DFT results

compound  symmetry  system  theory  remark  activation energy of diffusion with equilibrium vacancies, Zr-rich [eV]  activation energy of diffusion with equilibrium vacancies, C-rich [eV]
ZrC  Fm-3m  Ir migration by the vacancy mechanism, on Zr's site, paired with a vacancy of Zr, rich limits set by the pure elements or spontaneous vacancies, ignoring other compounds  RPBE on r²SCAN geometries  the same calculation in r2SCAN missed its lab check; a lower path may be missing; diffusion in real samples may be far faster  9.37  8.49